formula	space group	case	functional	remark	result
MgO	Fm-3m	interstitial Ag	HSE06	a lower state may be missing; this method missed its lab check on levels	zero phonon line (hole capture at charge 0) 5.65 eV; relaxation energy (hole capture at charge 0) 0.79 eV; mean phonon energy (hole capture at charge 0) 83 meV; classical barrier to nonradiative capture (hole capture at charge 0) 7.51 eV; emission peak if radiative (hole capture at charge 0) 4.86 eV; emission width at 300 K (hole capture at charge 0) 0.63 eV
OH/NH-terminated β-Si3N4(0001) (6.0 OH/nm², 6.0 NH/nm²)	-	etch step (*N)2(*NH)Si(OH) + HF(g) + HF(g) → (*N)2SiF(OH)···*NH2 + HF(g) (HF adding across the Si-N back bond (to *NH), with a second HF as the proton's relay), periodic slab with a lateral area of 1.50 nm²	r²SCAN+rVV10	the surface is metastable, as it has a lower form	zero-point correction to the activation barrier (from the adsorbed state) 0.04 eV; zero-point correction to the transition-state energy (relative to the separated reactants) 0.20 eV; zero-point correction to the co-adsorption energy of both molecules before reaction 0.16 eV; zero-point correction to the reaction energy (from the separated reactants to the separated products) 0.16 eV
Ir adatom on free-standing 1L 1H-WSe2 with a V_W + 3V_Se defect complex of adjacent sites, cut from the upper face	-	-	RPBE on r²SCAN+rVV10 geometries	not checked against measurements; leaving the opening costs more; this method shows no barrier at that structure	barrier to pass through the sheet from where it lands (from above) -0.05 eV
O-deficient site (V_O) with 2 H added, close to the a-Al2O3/a-InGa3Zn2O8 interface	-	within non-crystalline Al2O3, 0.7 Å from interface no. 1	HSE06	one site in one model; includes a wider rearrangement of the stack; not checked against measurements	binding energy (positive if bound) relative to 2 free H atoms (charge +1 before and after) 3.88 eV; binding energy (positive if bound) relative to 2 free H atoms (charge 0 before and after) 5.72 eV
reaction Si3H8* + Cl* → SiH3SiH2SiH2* + HCl* on Si-terminated ZrSi2(021) (axes c < a < b)	-	-	harmonic transition-state theory on RPBE//rev-vdW-DF2	a pose with a barely broken bond is lower; a lower minimum lies just before the saddle; probably too high; only an estimate, as no saddle converged; further bonds break past the saddle	log10 of the forward rate constant in s⁻¹ (200 °C, per site at unit coverages) 5.8; log10 of the forward rate constant in s⁻¹ (300 °C, per site at unit coverages) 7.2; log10 of the forward rate constant in s⁻¹ (400 °C, per site at unit coverages) 8.2
the aqueous cleavage of the Si-O bond of Si(OH)3-OSi(OH)3 (a cluster model of SiO2) by HF2⁻ with NH4⁺	-	3 further explicit waters, etchant at 1 mol/L, its parts already together, an alternative to the lowest path found, associative path	LC-ωPBE-D3(BJ)/SMD//B3LYP-D4	this method missed its lab check	Gibbs energy barrier at 25 °C (largest rise from the reactants or any minimum reached first) 46.9 kJ/mol
ZrO2 (polar orthorhombic, No. 29) doped with Lu and Ta on 12.5% and 12.5% of the cation sites respectively	-	at zero stress, single quasirandom Zr24Lu4Ta4O64 supercell without domain walls, tensor axes: 1 long axis, 3 along P (P = 0 in fluorite)	PBEsol	not checked against measurements	elastic constant C44 80 GPa; elastic constant C55 81 GPa; elastic constant C66 118 GPa
polar orthorhombic (Pca21) ZrO2 with Gd on 6.25% of the cation sites and compensating vacancies on 1.56% of the O sites	-	(001) film, +3% epitaxial strain, one Zr30Gd2O63 SQS supercell	r²SCAN	not checked against measurements	lattice constant a 5.451 Å; lattice constant b 5.252 Å; lattice constant c 5.057 Å
wurtzite GaN	P63mc	Sb on N's site, charge 0	r²SCAN	such values missed their lab check	initial-state N 1s binding-energy shift from the perfect crystal (mean over 3 atoms 3.3 Å from the defect's centre, the lower in value of 2 sorts there) -0.10 eV; initial-state N 1s binding-energy shift from the perfect crystal (mean over 6 atoms 3.3 Å from the defect's centre, the higher in value of 2 sorts there) -0.03 eV; initial-state N 1s binding-energy shift from the perfect crystal (one atom 3.4 Å from the defect's centre) -0.02 eV; initial-state N 1s binding-energy shift from the perfect crystal (one atom 5.1 Å from the defect's centre) 0.12 eV
gaseous Ni(dmamp)2	-	name: bis(1-dimethylamino-2-methyl-2-propoxo)nickel	binary-encounter-Bethe (BEB) theory on Hartree-Fock orbitals with an ωB97M-V threshold	not checked against measurements; Hartree-Fock's electronic state may differ from DFT's	total electron-impact ionization cross section at 50 eV 35.3 Å²; total electron-impact ionization cross section at 70 eV 38.9 Å²; total electron-impact ionization cross section at 100 eV 39.2 Å²; total electron-impact ionization cross section at 200 eV 32.9 Å²; total electron-impact ionization cross section at 500 eV 20.2 Å²; total electron-impact ionization cross section at 1000 eV 12.5 Å²
gas-phase reaction between WO2Cl2 and H2 yielding the addition product WH(O)(OH)Cl2	-	-	transition-state theory with Eckart tunneling on PW6B95-D3(BJ)//ωB97X-D3(BJ)	not checked against measurements; may be far slower at low pressure	log10 of the rate constant in cm³ molecule⁻¹ s⁻¹ (100 °C, high-pressure limit) -32.6; log10 of the rate constant in cm³ molecule⁻¹ s⁻¹ (200 °C, high-pressure limit) -28.4; log10 of the rate constant in cm³ molecule⁻¹ s⁻¹ (300 °C, high-pressure limit) -25.6; log10 of the rate constant in cm³ molecule⁻¹ s⁻¹ (400 °C, high-pressure limit) -23.6
aqueous [MoCl3(OH)2(H2O)]⁻	-	octahedral, triplet	ωB97M-V/SMD//B3LYP-D4 with no outer waters	-	lowest Wiberg bond order from Mo to Cl 0.52; highest Wiberg bond order from Mo to Cl 0.59; lowest Wiberg bond order from Mo to hydroxide 0.83; highest Wiberg bond order from Mo to hydroxide 0.92; Wiberg bond order from Mo to water 0.23
Gd-doped wurtzite AlN with Gd on 4.17% of cation sites	-	zero external stress, random alloy modelled by one Al46Gd2N48 SQS	LDA	the same calculation in r2SCAN+rVV10 missed its lab check	electromechanical coupling kt² 8.5 %
CuI(110)	-	reaction Cu(CO)2* + I* → Cu vacancy + CuI(CO)2(g) at a top Cu atom (originally bonded to 3 I), lateral cell area of 1.52 nm²	rev-vdW-DF2//r²SCAN+rVV10	not checked against measurements; a state may be metastable; includes a rearrangement of the surface; the vacancy's form may be peculiar to r2SCAN+rVV10	desorption energy of the etch product 1.93 eV
Mo(110) with half a monolayer of O adsorbed at three-fold hollows in a (2×1) pattern	-	Hf atom (bonded to 12 C) of intact adsorbed HfCp2Me2, θ = 0.89 nm⁻²	r²SCAN ΔSCF on r²SCAN+rVV10 geometries	its lab check passed, but had no case like this; its calibration, in a metal, may not carry over; at best metastable, as a reacted form is lower; less sure for a transition metal in a compound	core-level Hf 4f7/2 binding energy (from the Fermi level, calibrated to one measured line) 15.92 eV
intermetallic Li2AgIn	F-43m	-	PBEsol	not checked against measurements	product ρλ of resistivity and mean free path (constant mean free path) 9.59 ×10⁻¹⁶ Ω m²